Calculated properties

## Ni$_{2}$Ti$_{4}$As$_{3}$ (Amm2)
r2SCAN results
resistivity times mean free path along worst axis: 43.4 ×10⁻¹⁶ Ω m²